When polar orthorhombic hafnium dioxide in Pca21 ((001) plane strained biaxially by -1.5%) is calculated with CHGNet 0.3.0 (machine-learned potential), the energy relative to the unstrained cell is 5.551 meV/atom and the mean in-plane stress, positive in tension is -5.623 GPa.
When In3NAsSb in P3m1 ((0001) plane strained biaxially by +0.8%) is calculated with DFT-PBEsol, the lattice constant a is 4.138 Å, the lattice constant c is 20.75 Å, the density is 5.989 g/cm³, the mean distance to the nearest neighbour is 2.450 Å, the shortest distance from Sb to its first shell of neighbours is 2.731 Å and the longest distance from Sb to its first shell of neighbours is 2.892 Å.
When ScAl2N3 in P3m1 (uniaxially strained by +4.5% along [1-100]) is calculated with DFT-PBEsol, the electron effective mass is 0.79 electron masses.
We ran DFT (LDA) on Zn3Hf in Pm-3m and found that its lowest optical phonon at the zone centre (negative if imaginary) is 118.0 cm⁻¹.